1. γ-InSe [R3m], interstitial C: DD-RSH-CAM nearest-neighbor C-Se distance (charge state -1) 1.86 Å